F2 O4 V3 (Pmn21, #31) by r2SCAN+U -> conduction-band effective mass 6.70 m₀
Bi2 Cu1 O7 V1 (P-1, #2) by r²SCAN -> K0 76 GPa
Al2 Cr1 Cu1 Ir2 Zr2 (P-4m2, #115) by r²SCAN -> ΔHf -0.70 eV per atom
Ba4 Ga1 Si3 (Pmm2, #25) by r²SCAN -> C11 71.0 GPa, C12 14.6 GPa, C13 13.9 GPa, C22 66.7 GPa, C23 24.9 GPa, C33 43.1 GPa